First-principles data

## Ti3SiC2 (space group P63/mmc)
DFT-r2SCAN results
formation enthalpy: -0.9 eV per atom

## CoWO6C (space group Pc)
r²SCAN+U+rVV10 results
largest site-resolved magnetic moment: 2.57 μB
spontaneous magnetization: 0.00 T
FM stabilisation energy against the most favourable competing order: -1 meV per magnetic atom

## NiCdMg3Ca2S7 (space group Pc)
DFT-r2SCAN results
largest site-resolved magnetic moment: 1.41 μB
spontaneous magnetization: 0.00 T
FM stabilisation energy against the most favourable competing order: -21 meV per magnetic atom

## Ni3CoScAs4 (space group P3m1)
r²SCAN+rVV10 results
formation enthalpy: -0.5 eV per atom